First-principles data

In7GaSe8 (indium gallium selenide) [R3m, rhombohedral], (11-20) facet / r²SCAN / surface energy: 0.72 J/m²
In2B3Se3(1 0 1) [P-1, triclinic] / r²SCAN / work function: 5.03 eV